DFT results

| Compound | System | Method | Remark | Result |
|---|---|---|---|---|
| pristine Rh(111) | surface Rh atom (bonded to 9 Rh, and to C of the adsorbate; 0.1 Å above the adsorbate-free surface's top heavy atom; one of 6 alike) beside reacted W(CO)6 (split into C4O4W (on Rh) and 2 × CO (on Rh)), coverage 1.01 × 10¹⁴ cm⁻² | r2SCAN on r2SCAN+rVV10 geometries | other products may be lower | ground-state partial charge on Rh from Bader analysis 0.05 e; QTAIM charge of Rh in the presence of the core hole, including the hole's charge -0.08 e; highest minus lowest initial-state Rh 3d5/2 core-level shift (CLS) among like atoms 0.07 eV |
| β-Si3N4(0001) with 6.0 OH and 6.0 NH per nm² | reaction O-H* + HfCp2Me2 → O-Hf(C5H5)2Me* + CH4 (HfCp2Me2 = bis(cyclopentadienyl)dimethylhafnium), 1.50 nm² cell, gas at 10 Pa | transition-state theory on r2SCAN+rVV10 | this method missed its lab check on sticking probabilities; the slab has a lower form | log10 of the net rate per site in s⁻¹ at 150 °C, ignoring competing reactions 1.1; log10 of the net rate per site in s⁻¹ at 250 °C, ignoring competing reactions 0.5; log10 of the net rate per site in s⁻¹ at 350 °C, ignoring competing reactions 0.2; log10 of the net rate per site in s⁻¹ at 450 °C, ignoring competing reactions -0.1 |
| free pair of neutral tantalum and iridium atoms | lowest electronic state obtained, classical binary collision, repulsive part of the potential only, iridium on tantalum at rest, incident energy in the lab frame | scalar-relativistic r2SCAN | not checked against measurements | Sn at 206 eV 520 eV Å²; Sn at 619 eV 1080 eV Å²; Sn at 2062 eV 2210 eV Å²; Sn at 6187 eV 3950 eV Å² |
| Si dangling bond with two N and one O back bonds near the Si(001)/Si2N2O interface | 3.4 Å into the amorphous Si2N2O from interface 2, total charge 0, reaction: Si-H + NH3 → Si-NH2 + H2 | r2SCAN + harmonic transition-state theory | one path at one site in one model; the bonds that change differ from those named; only H's modes are counted; no tunnelling; not checked against measurements | hydrogen/deuterium rate ratio of the forward reaction at 125 °C 5.0; hydrogen/deuterium rate ratio of the forward reaction at 400 °C 2.7; reverse H/D kinetic isotope effect at 125 °C 2.0; reverse H/D kinetic isotope effect at 400 °C 2.0 |